Hf2Pt2Au in P4/mbm / r²SCAN / unscreened plasma energy of free electrons: 4.46 eV / least unscreened plasma energy over polarisations: 3.72 eV / lowest plasmon: 13.59 eV / sunlight absorbed by an opaque piece: 43 % / daylight through a 10 nm film: 34 % / width of hyperbolic range: 0.00 eV
Y4AuSe2S in P2/m / r²SCAN / unscreened plasma energy of free electrons: 2.96 eV / least unscreened plasma energy over polarisations: 2.50 eV / lowest plasmon: 12.69 eV / sunlight absorbed by an opaque piece: 54 % / daylight through a 10 nm film: 48 % / width of hyperbolic range: 0.00 eV